Computed values

Crystal, Symmetry, Case, Theory, Remark, Result
bare Rh(111), -, "band of the symmetric C-H stretch of CH3 bonded to three Rh (one mode per cell) at the reacting site after the step InMe3 → InMe2* + Me*, 1.0 nm² cell", rev-vdW-DF2, the product may have lower forms, average length of the bonds undergoing the stretching vibration 1.125 Å
amorphous InGaZnO_x (In/Ga/Zn molar ratio 10/1/1), -, "In atom (neighbours O at 2.17, 2.20, 2.21, 2.29 and 2.31 Å; H at 1.81 Å; nearest metal In at 3.36 Å; 1.81 Å from the defect) at interstitial H (charge -1; as H on metal; nearest metals In at 1.8 Å, In at 2.6 Å, In at 2.9 Å, In at 3.0 Å and In at 3.1 Å)", r²SCAN, "not checked against measurements; a learned potential made the glass; the structure isn't a minimum in HSE06; usually not the lowest form at this charge; without the cell's charged background, about 0.2 eV higher per unit of positive charge; with the core hole its sign may differ", "In 1s BE shift (initial state only) vs. mean In BE of the defect-free film -0.25 eV; ΔE_B(In 1s, initial state) with respect to the same site in the defect-free cell -0.44 eV"
bare Au(111), -, "ordered monolayer of the phosphonic acid C12H11O3P (R-PO(OH)2 → RPO3H* + ½ H2, R = biphenyl-4-yl)", optB88-vdW on rev-vdW-DF2 geometries, "not checked against measurements; without the herringbone reconstruction; a small difference, which magnifies errors", "ΔE per added molecule (3.43 → 3.92 molecules/nm², ΔE < 0 favorable) -1.9 eV; ΔE per added molecule (3.92 → 4.58 molecules/nm², ΔE < 0 favorable) -2.1 eV"
SiH3SiH2SiH2(ads) on TaSi2(10-12) with Si termination and a precoverage of 11.8 Si/nm², -, simulation cell of 1.53 nm² in the surface plane, rev-vdW-DF2, -, shortest bond from adsorbate Si to surface Si 2.35 Å; d_max(Si-H) within the adsorbate 1.50 Å; max. Si-Si bond length (adsorbate) 2.36 Å
the gas-phase dissociative ionization e⁻ + In(NH2)(NHtBu)2 → In(NHtBu)2 + NH2⁺ + 2 e⁻, -, -, ωB97M-V//ωB97X-D3(BJ), not checked against measurements, "E_th (thermochemical, 0 K) 14.20 eV"
MgAl2O4 spinel, Fd-3m, Pt on Mg's site, DD-RSH-CAM, "spin-orbit coupling matters here, and is left out; less sure for a partly filled d or f shell; the host's gap may be too wide", transition level (3+/+) above E_v 1.74 eV; transition level (3+/+) below E_c 7.50 eV; donor level (+/0) above E_v 4.14 eV; donor level (+/0) below E_c 5.10 eV; acceptor level (0/−) above E_v 5.93 eV; acceptor level (0/−) below E_c 3.31 eV
H_i defect in amorphous In-Ga-Sn-Zn oxide (In:Ga:Sn:Zn = 2:1:1:2), -, -, HSE, "a learned potential made the glass; the activation energy is too high, to judge by measurements on In-Ga-Zn oxides", "inter-sample standard deviation of the long-range activation barrier for migration from the deepest site, charge state +1 0.19 eV"
wurtzite AlN, No. 186, "(Li_Al–B_Al) defect complex, charge -2, C1 symmetry, local vibrational mode: the only one, mainly a stretch of N-B", RPBE at r2SCAN's lattice, may lie within the host's longitudinal optical band, harmonic vibrational frequency 904 1/cm
initial complex formed between Si(OCH3)4 and HCOOH in the gas phase before protolytic cleavage to Si(OCH3)3(OCHO) and CH3OH, -, multiplicity = 1, ωB97M-V//ωB97X-D3(BJ), not checked against measurements, "H_rel (298 K, separated reactants as zero) -35.8 kJ mol⁻¹"
amorphous InGaZnO_x (In/Ga/Zn molar ratio 3/2/1), -, "O atom (bonded to 3 In; 3.47 Å from the defect) at interstitial H (charge -1; as a hydroxyl; nearest metals Ga at 2.3 Å, Ga at 2.5 Å, In at 2.6 Å, In at 3.1 Å and In at 3.2 Å)", HSE06 on r2SCAN geometries, "such values missed their lab check; a learned potential made the glass; metals trap two of the electrons, and in HSE06 such forms are almost never as stable as charge +1; includes a lasting rearrangement of the glass", ¹⁷O quadrupolar coupling constant C_Q 5.66 MHz
P monomer on Ag(100), -, -, RPBE, the same calculation in r2SCAN+rVV10 missed its lab check on barriers, "surface migration energy by the hopping mechanism, easiest direction 0.966 eV"
monoclinic ZrO2, -, "(Ge_Zr–Ga_Zr) defect complex, charge 0, spin 1/2, about C1 symmetry, nucleus: Zr with 7 O at 2.09 to 2.25 Å, 3.36 Å from the atom with the most spin", PBEsol on HSE06 geometries, "a lower, rearranged state exists; the isotropic part is numerically unsure by about 3 MHz; the isotropic part lacks core polarization", ⁹¹Zr Fermi contact term A_iso 5.13 MHz
amorphous indium-gallium oxide (1:1 In:Ga), -, "O atom (neighbours Ga at 1.93 Å (which has 3 O), Ga at 1.93 Å (6 O), In at 2.19 Å (6 O); 3.29 Å from the defect) at an O vacancy with one H 3.2 Å away (charge -1; as H on metal; the missing O was bonded to 3 In and 1 Ga; the metals nearest to the vacant site are Ga at 1.7 Å, In at 1.8 Å, In at 2.5 Å, Ga at 3.6 Å and Ga at 3.7 Å)", HSE06 on r2SCAN geometries, "such values missed their lab check; a learned potential made the glass; metals trap two of the electrons, and in HSE06 such forms are almost never as stable as charge +1", ¹⁷O quadrupolar coupling constant C_Q -2.35 MHz; η (EFG) 0.89
beta-Ga2O3, No. 12, "Bi_Ga, neutral defect on the octahedrally coordinated Ga site", HSE, -, d_Bi–O (3 nearest O) 2.23 Å; Bi–O stretching force constant for the 3 nearest O neighbors 6.9 eV/Å²; distance between Bi and its 4th closest O neighbour 2.31 Å; spring constant along the line from bismuth to the 4th closest oxygen atom 3.7 eV/Å²; Bi–O distance (5th to 6th nearest O atoms) 2.36 Å; Bi–O stretching force constant for the 5th to 6th nearest O atoms 3.1 eV/Å²
Al3 N4 Y1, No. 8, "Er_Y, ordered phase of the alloy", r2SCAN with HSE06 band edges + a polaron self-interaction correction, the host's gap may be too narrow; 4f levels left out, donor level (+/0) above E_v 0.49 eV; donor level (+/0) below E_c 3.22 eV
solid AlF3, R-3c, etch reaction AlF3(s) + 3 Hdmae(g) → Al(dmae)3(g) + 3 HF(g) (dmae = 2-dimethylaminoethoxide), r2SCAN+rVV10, -, "overall reaction energy, normalized per atom removed 3.20 eV"